DFT results

r2SCAN+rVV10 on rescaled rev-vdW-DF2 geometries predicts that the As_Nb defect 3.3 Å beneath the Si-terminated (10-12) surface of NbSi2 (remark: the same calculation in rev-vdW-DF2 missed its lab check on pure metals; metastable, as a structure with a displaced host atom lies lower) has a substitution energy (As taken from gaseous AsH3 minus 3/2 H2, Nb returned to solid Nb) of 3.68 eV.
r2SCAN+rVV10 predicts that rutile SnO2(110) fluorinated to 4.7 terminal and 4.7 bridging F/nm² and then modified by replacing 1.6 O/nm² at 2 F per O removed (cell area 1.29 nm²) (remark: a rebuilt layer, which a real surface needn't reach; sensitive to the slab's thickness) has a number of broken back bonds in the cell of 1.
rev-vdW-DF2//r2SCAN+rVV10 predicts that the reaction O-H* + CoCp2 → O-Co(C5H5)* + CpH (CoCp2 = bis(cyclopentadienyl)cobalt) at a full inhibitor layer of acetic acid (bound by AcOH + OH* → C2H3O2* + H2O; 3.4 per nm²) on amorphous SiO2 with 4.1 OH per 100 Å² of surface (supercell area of 1.45 nm²) (remark: not checked against measurements; an unconfirmed saddle; one patch of a glass that a learned potential made; the slab has a lower form) has a transition-state energy (relative to the separated reactants) of 0.93 eV, an activation barrier (from the adsorbed state) of 1.47 eV and a shift of the transition-state energy by the inhibitor (inhibited less uninhibited surface, each at its best site) of 0.97 eV.
ωB97M-V/SMD//B3LYP-D4 gives the third transition state in the aqueous cleavage of the Si-Si bond of SiH2(OH)-SiH2PH2 (a cluster model of phosphorus-doped silicon) by OH⁻ (3 further explicit waters, etchant at 1 mol/L, associative path; at this point: H transfer) an intrinsic atomic orbital charge on the central Si of 1.35 e and an intrinsic atomic orbital charge on the leaving Si of 0.05 e.
rev-vdW-DF2//r2SCAN+rVV10 gives an inhibitor layer of benzoic acid (bound by PhCOOH → C7H5O2* + ½ H2) on W(110) (clean surface) (supercell area of 1.48 nm²) (remark: r2SCAN+rVV10 missed its lab check on layers' densities and losses) a saturation coverage (until sites run out or further molecules gain over 2.0 eV less than the first) of 2.0 molecules per nm².
HSE06 on r2SCAN geometries predicts that a recoiling Ge atom in SiGe (F-43m) (bonded to 4 Si, 144-atom cell at 0 K, kicked along [-0.08 -1 -0.75], 33° from pointing at a bonded neighbour, on a line that passes 0.6 Å from the Ge atom 3.9 Å ahead, one trajectory after a recoil of 17.2 eV) (remark: not checked against measurements) has a potential energy over the perfect crystal's (at the trajectory's highest frame) of 14.73 eV.
r2SCAN-D4//ωB97X-D3(BJ) predicts that the gas-phase dissociative electron attachment e⁻ + SbMe2 → SbMe + CH3⁻ (remark: not checked against measurements) has a thermochemical threshold energy at 0 K of 2.23 eV.
harmonic transition-state theory on optB88-vdW//rev-vdW-DF2 gives the decomposition of chemisorbed or physisorbed Al(C2H5)2Cl to surface-bound Al(C2H5)2 and Cl on Al/Co-terminated CoAl(110) (remark: the same calculation in rev-vdW-DF2 missed its lab check on barriers) a log10 of the forward rate constant in s⁻¹ (200 °C) of 12.3, a log10 of the forward rate constant in s⁻¹ (300 °C) of 12.4, a log10 of the forward rate constant in s⁻¹ (400 °C) of 12.5, a log10 of the backward rate constant in s⁻¹ (300 °C, per site at unit coverages) of 11.4 and a log10 of the reaction probability per collision from the gas (300 °C) of 0.0.
DFT-r2SCAN predicts that N-doped amorphous In-Zn-O (one N_O, In:Zn = 5:1) (first shell of the O site before the defect is introduced: Zn at 1.93 Å, In at 2.10 and 2.14 Å) (remark: a learned potential made the glass; not checked against measurements, and a related check on crystals missed; one site in one model; in a larger cell the conduction band may take its electrons) has a transition level above valence band (+1/-1) of 1.12 eV.
HSE06 on r2SCAN geometries predicts that an H atom (neighbours Zn at 1.72 Å (which has 4 O), In at 1.89 Å (4 O); nearest O at 2.49 and 2.52 Å) at interstitial H (charge 0; as H on metal; nearest metals Zn at 1.7 Å, In at 1.9 Å, In at 3.4 Å, In at 3.5 Å and Zn at 3.6 Å) in amorphous In-Ga-Zn oxide (In:Ga:Zn = 3:1:1) (remark: a learned potential made the glass; the structure isn't a minimum in HSE06; this form is never the stable one in HSE06) has an isotropic ¹H hyperfine coupling of 490 MHz, a principal ¹H hyperfine value (smallest in size) of 487 MHz, a principal ¹H hyperfine value (middle in size) of 488 MHz and a principal ¹H hyperfine value (largest in size) of 494 MHz.
HSE06 on r2SCAN geometries gives an O atom (bonded to 2 In and 2 Ga; 3.09 Å from the defect) at an O vacancy (charge 0; the missing O was bonded to 1 Ga and 3 Zn; nearest metals Ga at 1.5 Å, Zn at 1.5 Å, Zn at 2.6 Å, Zn at 2.7 Å and Ga at 3.6 Å) in glassy InGaZnO4 (remark: such values missed their lab check; a learned potential made the glass; the sign means little, as η is near 1) a quadrupole coupling C_Q of ¹⁷O of 2.07 MHz.
DFT-r2SCAN gives an O atom (bonded to 4 In; 3.85 Å from the defect) at an O vacancy holding one H (charge +1; as H on metal; the missing O was bonded to 4 In; nearest metals In at 2.0 Å, In at 2.1 Å, In at 2.4 Å, In at 2.4 Å and In at 3.7 Å) in glassy In2O3 (remark: not checked against measurements; a learned potential made the glass; without the cell's charged background, about 0.2 eV higher per unit of positive charge; with the core hole its sign may differ) an initial-state O 1s binding-energy shift (relative to its element's mean in the defect-free film) of 0.40 eV and an initial-state O 1s binding-energy shift (relative to the same atom without the defect) of 0.03 eV.
PBE0-D3(BJ)//ωB97X-D3(BJ) predicts that the gas-phase ion-pair formation e⁻ + Si(NEtMe)(OMe)2 → Si(OMe)2⁺ + NEtMe⁻ + e⁻ (remark: not checked against measurements) has a thermochemical threshold energy at 0 K of 9.88 eV.
a mean-field microkinetic model on optB88-vdW//rev-vdW-DF2 (worse than guessing on published processes) predicts that Ru growth on Ru(0001) by thermal ALD with alternating pulses of Ru(DMPD)2 and CH3CH(CH3)OH (doses: 10 Pa for 2 s then 100 Pa for 10 s, with 5 s purges, dmpd: 2,4-dimethylpentadienyl) (remark: this model missed its lab check; the model has no sink for the precursor's carbon, so any that stays limits growth; no growth of Ru, with solid C favoured; that may be false, as this functional puts deposition too far uphill) has a net Ru growth per cycle (100 °C) of 0.00 atoms/nm², a net Ru growth per cycle (200 °C) of 0.00 atoms/nm², a net Ru growth per cycle (300 °C) of 0.00 atoms/nm² and a net Ru growth per cycle (400 °C) of 0.00 atoms/nm².
r2SCAN+rVV10//rev-vdW-DF2 gives the surface reaction HCOOH_ads → HCOO_ads + H_ads on Rh(111) with 6.0 × 10¹⁴ cm⁻² of preadsorbed CO (A = 1.01 nm²) (remark: the same calculation in rev-vdW-DF2 missed its lab check on clean surfaces' barriers; the slab's lower magnetic state isn't used) an activation barrier from the adsorbed reactant of 0.58 eV and a reverse activation barrier from the separately adsorbed products of 1.10 eV.
DFT-r2SCAN gives the Al_{Hf}–H_{i} complex in ordered Hf0.5Zr0.5O2 (#7) (-2 charge state, polar o-phase, Hf and Zr ordered on alternate (001) planes) (remark: such values missed their lab check) an initial-state O 1s binding-energy shift from the perfect crystal (one atom 3.2 Å from the defect's centre) of -0.57 eV, an initial-state O 1s binding-energy shift from the perfect crystal (mean over 2 atoms 3.3 Å from the defect's centre) of -0.34 eV, an initial-state O 1s binding-energy shift from the perfect crystal (one atom 3.4 Å from the defect's centre) of -0.36 eV, an initial-state O 1s binding-energy shift from the perfect crystal (one atom 3.6 Å from the defect's centre) of -0.21 eV, an initial-state O 1s binding-energy shift from the perfect crystal (one atom 3.8 Å from the defect's centre) of -0.03 eV and an initial-state O 1s binding-energy shift from the perfect crystal (one atom 4.9 Å from the defect's centre) of -0.63 eV.
r2SCAN+rVV10 gives SiMe3(NMe2) adsorbed on diamond(100)-(2×1), with one H on each dimer atom (molecularly adsorbed at 0.99 per nm²) a shortest nonbonded distance from adsorbate H to surface H of 2.27 Å.
HSE06-D3(BJ)//r2SCAN+rVV10 predicts that the reaction RuO4 → RuO4* (in which the surface's Si-N bond parts) at a full inhibitor layer of benzenethiol (bound by PhSH + NH2* → C6H5S* + NH3; 3.4 per nm²), less one molecule per cell, on a-Si3N4 with 4.3 NH2/nm² and 4.3 NH/nm² (supercell area of 1.16 nm²) (remark: not checked against measurements; a higher saddle may lie on the way; from a constrained structure, not a true saddle; its edge-sharing tetrahedra may be unusually reactive; one patch of a glass that a learned potential made; the slab has a lower form) has a transition-state energy (relative to the separated reactants) of 1.52 eV, an activation barrier (from the adsorbed state) of 2.07 eV and a shift of the transition-state energy by the inhibitor (inhibited less uninhibited surface, each at its best site) of 0.96 eV.
r2SCAN+rVV10 predicts that the band of the umbrella of CH3 bonded to Si (3 modes per cell) at the reacting site after the step Si-H* + SiMe3(NMe2) → Si-SiMe3* + HNMe2 on Si(110), with one H on each top Si atom (1.3 nm² cell) (remark: the product may have lower forms) has a harmonic wavenumber (intensity-weighted mean) of 1258 cm-1 and a harmonic wavenumber with D in place of H of 991 cm-1.
scalar-relativistic r2SCAN gives a pair of neutral Zn and Se atoms in vacuum (lowest electronic state found, unrestricted calculation) a net number of unpaired spins (0.25 Å apart) of 2, a net number of unpaired spins (0.3 Å apart) of 0.00, a net number of unpaired spins (0.35 Å apart) of 0.00, a net number of unpaired spins (0.4 Å apart) of 0.00, a net number of unpaired spins (0.45 Å apart) of 4 and a net number of unpaired spins (0.5 Å apart) of 2.
DFT-PBEsol predicts that a 3-atom Cu cluster on chlorinated monoclinic HfO2(-111), with 2.3 terminal Cl and 6.9 bridging Cl per nm² (best structure found, including reacted configurations) (remark: the same calculation in r2SCAN+rVV10 missed its lab check; it reacts with the surface, and a lower structure may well be missing; the program warned about an electronic state) has a binding energy per atom against isolated adatoms (positive if bound) of 0.66 eV, an energy per atom relative to the bulk metal of 1.46 eV and a binding energy per atom against free atoms (positive if bound) of 2.62 eV.
r2SCAN+rVV10 predicts that the etch step *CuBr + *Br → CuBr2(g) (the Cu is an adatom, and takes Br from the terrace) on Cu(100) with 1.0 Br/nm² on the terrace (cell area 1.01 nm²) (remark: not checked against measurements; a higher saddle may lie on the way; the open-shell product is less sure) has an overall barrier (largest rise from any state to a later one, desorption included) of 4.04 eV.
ωB97X-D3(BJ) predicts that the activated complex through which NH3 oxidatively adds to Rh(CH2CHCH2)(CO) in the gas phase to yield RhH(CH2CHCH2)(NH2)(CO) (singlet PES) has a magnitude of the imaginary frequency of 837 cm-1 and a total Hirshfeld charge on the first reactant's atoms of 0.15 e.
r2SCAN+rVV10 gives bare Al(110) (0.90 nm² cell) a work function of 4.18 eV.